Simulation summary

ordered Cd0.75Hg0.25S (P-43m) by GGA-PBEsol → Hill-averaged shear modulus GH 16.95 GPa, E_VRH 46.57 GPa, excess enthalpy over a mechanical mixture of F-43m HgS and F-43m CdS 2.326 meV per atom, isotropic Poisson ratio (VRH) 0.374, polycrystalline P-wave velocity 3.897 km/s, transverse elastic wave velocity in the polycrystal 1.750 km/s
ordered Fe6PtSi0.5Ge0.5 (I4/mmm) by MACE-MPA-0 (machine-learned potential) → Hill-averaged shear modulus GH 53.83 GPa, E_VRH 145.4 GPa, highest Gamma-point phonon wavenumber of the calculated cell 304.1 1/cm, excess enthalpy over a mechanical mixture of P4/mmm Fe6PtGe and P4/mmm Fe6PtSi 1.318 meV per atom
Zn2SO (P4/mmm) by revPBE → Hill-averaged shear modulus GH 58.16 GPa, E_VRH 147.9 GPa, C11 196.8 GPa, C12 59.26 GPa, C13 65.46 GPa
PtPdSe2S2 (P2_1/c) by PET-MAD-S 1.6 (machine-learned potential) (remark: doubtful: it relaxed to a cell whose proportions differ from the given one's by over 8%) → Hill-averaged shear modulus GH 18.40 GPa, E_VRH 46.37 GPa, isotropic Poisson ratio (VRH) 0.260, polycrystalline P-wave velocity 2.971 km/s, transverse elastic wave velocity in the polycrystal 1.693 km/s, θD from the mean sound velocity 198.2 K